r2SCAN+SOC gives Ga3In3NAs5 (space group Pmm2) a heat of formation of -0.3 eV atom⁻¹.
PET-OMAD-S (machine-learned potential) predicts that InCuY2 (space group Fm-3m) has a heat of formation of -0.3 eV atom⁻¹.
HSE gives Cu2ZrHf (space group P4mm) a heat of formation of -0.1 eV atom⁻¹.
PET-OMAD-S (machine-learned potential) predicts that TaNb3P3N (space group Cm) has a heat of formation of -1.0 eV atom⁻¹.
SevenNet-0+D3(BJ) (machine-learned potential) predicts that TaScO4 (space group P21/c) has a heat of formation of -3.3 eV atom⁻¹.
DFT-LDA predicts that La4TeSe3At4 (space group Cm) has a heat of formation of -1.7 eV atom⁻¹.
HSE predicts that ScZn2In (space group P4/mmm) (remark: doubtful: it includes the strain energy of another functional's geometry) has a heat of formation of -0.3 eV atom⁻¹.
PET-OMat-S (machine-learned potential) gives Ir3V (space group P63/mmc) a heat of formation of -0.5 eV atom⁻¹.
r²SCAN gives Ag2AuNi (space group R3m) a heat of formation of 0.1 eV atom⁻¹.
r²SCAN gives Cd4MgS5 (space group I-4) a heat of formation of -1.0 eV atom⁻¹.
WC gives Cu2MoTi (space group Imm2) (remark: doubtful: it includes the strain energy of another functional's geometry) a heat of formation of 0.2 eV atom⁻¹.
rev-vdW-DF2 predicts that ZnAg2SiSe3S (space group Pmn21) (remark: doubtful: it includes the strain energy of another functional's geometry) has a heat of formation of -0.4 eV atom⁻¹.
DFT-LDA gives ScSb3Se4S2 (space group Pm) a heat of formation of -0.7 eV atom⁻¹.
MACE-MPA-0 (machine-learned potential) predicts that Cu2InGaS4 (space group I-4) has a heat of formation of -0.5 eV atom⁻¹.
optB88-vdW gives InZn2Hf3 (space group P4/mmm) a heat of formation of -0.2 eV atom⁻¹.
vdW-DF-C09 predicts that MoW4N5 (space group P-6m2) has a heat of formation of -0.6 eV atom⁻¹.
GGA-PBEsol gives In2Ba2O5 (space group P4/mmm) a heat of formation of -2.1 eV atom⁻¹.
MACE-MPA-0 (machine-learned potential) predicts that BiInO2 (space group R-3m) has a heat of formation of -1.4 eV atom⁻¹.
vdW-DF-cx predicts that Sn2PbCaTe4 (space group P2/m) (remark: doubtful: it includes the strain energy of another functional's geometry) has a heat of formation of -0.7 eV atom⁻¹.
AM05 predicts that TlLiNaSb (space group R3m) (remark: doubtful: it relaxed to a cell whose proportions differ from the given one's by over 8%) has a heat of formation of -0.3 eV atom⁻¹.
DFT-LDA gives FeSeS (space group Pmn21) (remark: doubtful: it includes the strain energy of another functional's geometry) a heat of formation of -0.7 eV atom⁻¹.
GGA-PBEsol predicts that ZnScRbBr6 (space group P312) has a heat of formation of -1.6 eV atom⁻¹.
GGA-PBEsol predicts that AuPdPtMg (space group Pmmm) has a heat of formation of -0.5 eV atom⁻¹.
GGA-PBEsol predicts that PtPd2V (space group P4/mmm) has a heat of formation of -0.3 eV atom⁻¹.